We ran r2SCAN on Cs4Na3Ac7O14 (P3m1) and found that its average volume per atom is 21 Å³ per atom.
When BaCu₂O₄ (I4₁/a, tetragonal) is calculated with r2SCAN, the ion-clamped dielectric constant is 8.26, the frequency of the lowest Γ-point optical mode is 111 cm⁻¹ and the highest zone-centre vibrational frequency including the LO shift is 676 cm⁻¹.
When AcAgTe2 (P-421m) is calculated with r2SCAN, of the electrons alone, at long wavelengths, the refractive index anisotropy (Δn) is 0.181 and the index of refraction (n) is 2.751.
When ScNbB₄ (Pmmm, orthorhombic) is calculated with r2SCAN, the phonon-limited resistivity at 300 K along the most conductive direction (r2SCAN) is 8.67 μΩ-cm.